Computed values

non-crystalline InGaZnO4, O atom (bonded to 1 In and 2 Ga; 3.19 Å from the defect) at an O vacancy holding one H (charge +1; as H on metal; the missing O was bonded to 2 In and 2 Zn; nearest metals In at 2.0 Å, Zn at 2.2 Å, Zn at 2.2 Å, In at 2.6 Å and Zn at 3.2 Å) by HSE06 on r2SCAN geometries (remark: such values missed their lab check; a learned potential made the glass; the sign means little, as η is near 1) -> NQCC C_Q for ¹⁷O 4.98 MHz